Simulation summary

Within r²SCAN, the (11-20) face of InGaAlP3 (indium gallium aluminum phosphide) (space group No. 156) (thickness t = 7.9 Å) (remark: doubtful: it includes the strain energy of another functional's geometry) is found to have an E_surf of 0.8 J/m^2.

Within GGA-PBE, the (010) face of CsRbLu2Se4 (cesium rubidium lutetium selenide) (space group No. 12) (thickness t = 10.4 Å) is found to have an E_surf of 0.5 J/m^2.

The (11-20) surface of InAlN2 (space group R3m) (10.0 Å film) was studied in MACE-MPA-0 (machine-learned potential), where its E_surf equals 1.3 J/m^2.

The (11-20) face of PdAgCuIn intermetallic (space group No. 156) (thickness t = 4.6 Å) was studied in GGA-PBE, where its E_surf equals 0.8 J/m^2.

The (100) face of Pt2GeSi (space group No. 51) (thickness t = 9.9 Å) was studied in RPBE (remark: doubtful: it includes the strain energy of another functional's geometry), where its E_surf equals 0.3 J/m^2.

The (010) face of TaNbP2 (tantalum niobium phosphide) (space group No. 44) (thickness t = 8.4 Å) was studied in PET-MAD-S 1.6 (machine-learned potential), where its E_surf equals 2.8 J/m^2.

Within GGA-PBEsol, the (110) face of sphalerite-type cadmium telluride (thickness t = 4.6 Å) is found to have an E_surf of 0.2 J/m^2.

Within SevenNet-l3i5 (machine-learned potential), the (010) surface of TiSi (space group Cmmm) (6.3 Å film) is found to have an E_surf of 1.2 J/m^2.

The (010) face of Bi4S3Te3 (space group No. 8) (thickness t = 6.3 Å) was studied in RPBE+D3 (remark: doubtful: it includes the strain energy of another functional's geometry), where its E_surf equals 0.5 J/m^2.

The (110) surface of rock-salt ScN (space group Fm-3m) (7.9 Å film) was studied in PET-MAD-S 1.6 (machine-learned potential), where its E_surf equals 3.1 J/m^2.

The (10-10) face of wurtzite zinc(II) selenide (space group No. 186) (thickness t = 13.8 Å) was studied in GGA-PBEsol, where its E_surf equals 0.4 J/m^2. Measurements on ZnSe (F-43m) find a surface energy of 0.6 J/m² ((110) face, fracture energy, fracture experiments).

The (100) face of CoAgSn2 intermetallic (space group No. 31) (thickness t = 7.8 Å) was studied in GGA-PBEsol, where its E_surf equals 0.7 J/m^2.